Computed values

- scandium hafnium sulfide (Sc2HfS5) [Cmcm]: r2SCAN + SOC undoped conductivity over relaxation time (a, 900 K) 8.9e-05 ×10¹⁸ per Ω m s, undoped conductivity over relaxation time (b, 900 K) 0.00010 ×10¹⁸ per Ω m s, undoped conductivity over relaxation time (c, 900 K) 0.00032 ×10¹⁸ per Ω m s
- Sr3GeO [Imma]: HSE06 + SOC undoped conductivity over relaxation time (c, 300 K) 1.8e-05 ×10¹⁸ per Ω m s, undoped conductivity over relaxation time (c, 600 K) 0.014 ×10¹⁸ per Ω m s, undoped conductivity over relaxation time (c, 900 K) 0.17 ×10¹⁸ per Ω m s
- Ba3In2O6 [I4/mmm], holes: r2SCAN + SOC highest power factor over relaxation time (300 K) 9.7 ×10¹⁰ W/(m K² s), highest power factor over relaxation time (600 K) 25 ×10¹⁰ W/(m K² s), highest power factor over relaxation time (900 K) 47 ×10¹⁰ W/(m K² s)
- AgTeSe3 [C2/m]: HSE06 + SOC undoped Seebeck coefficient (best conducting, 300 K) -15 μV/K, undoped Seebeck coefficient (best conducting, 600 K) -15 μV/K, undoped Seebeck coefficient (best conducting, 900 K) -18 μV/K, undoped Seebeck coefficient (second, 300 K) -327 μV/K, undoped Seebeck coefficient (second, 600 K) -243 μV/K, undoped Seebeck coefficient (second, 900 K) -216 μV/K